First-principles data

ZnCuRhHf in I-4m2; PBEsol; energy of formation -0.44 eV per atom
In7Ge5 in Pmm2; vdW-DF3-opt1 (remark: doubtful: it includes the strain energy of another functional's geometry); energy of formation 0.13 eV per atom
C6H4ClN3 in P-1; r2SCAN+D3(BJ); energy of formation 0.00 eV per atom
Ba2FeTaO6 in Fm-3m, P4/mmm order with 100% unlike pairs; r2SCAN (remark: not the ground state); energy of formation -2.95 eV per atom
SnCu8Ca4GeAs6 in I-42m; HSE06; energy of formation -0.56 eV per atom
C10H8N2S2 in P21/c; r2SCAN+D3(BJ) (remark: doubtful: it includes the strain energy of another functional's geometry); energy of formation -0.06 eV per atom
LaTeF in P4/nmm; HSE06 (remark: doubtful: it includes the strain energy of another functional's geometry); energy of formation -2.94 eV per atom
ScAlN2 in R-3m; PBEsol; energy of formation -1.67 eV per atom
TiW2Te6 in P-6m2; TM (remark: doubtful: it includes the strain energy of another functional's geometry); energy of formation -0.28 eV per atom
BiLaO2Te in P21/m; PBEsol; energy of formation -1.98 eV per atom
HfZrAl4O10 in Amm2; SevenNet-l3i5 (machine-learned potential); energy of formation -3.10 eV per atom
SrMnRhAs2 in F222; MS-B86bl (remark: doubtful: it includes the strain energy of another functional's geometry); energy of formation -0.72 eV per atom
Rb3K2AuSb2 in R-3m; r2SCAN; energy of formation -0.61 eV per atom
RuTe5 in Cmmm; r2SCAN; energy of formation 0.05 eV per atom
rock-salt zinc telluride; AM05; energy of formation -0.09 eV per atom [experiment: ZnTe (zincblende, F-43m): formation enthalpy = -120.5 kJ/mol (298 K)]
NiInSb in F-43m; MS2; energy of formation -0.20 eV per atom
BiZnTi in I4/mmm; PET-MAD-S 1.6 (machine-learned potential); energy of formation -0.24 eV per atom
Fe4LaCaGe4 in P4/mmm; SevenNet-0 (machine-learned potential); energy of formation -0.45 eV per atom
Al4SSe5 in C2/m; r2SCAN; energy of formation -0.88 eV per atom
FeMn2TiO6 in R3; LDA (remark: doubtful: it includes the strain energy of another functional's geometry); energy of formation -2.35 eV per atom
InB4N2P3 in R3m; BEEF-vdW; energy of formation -0.11 eV per atom
Pb2HgMgP4 in I-4; PET-OMAD-S (machine-learned potential); energy of formation 0.10 eV per atom
Pb2SnMgTe4 in R-3m; HSE06 (remark: doubtful: it includes the strain energy of another functional's geometry); energy of formation -0.53 eV per atom
Ta2Au2C in R-3m; r2SCAN+SOC; energy of formation -0.42 eV per atom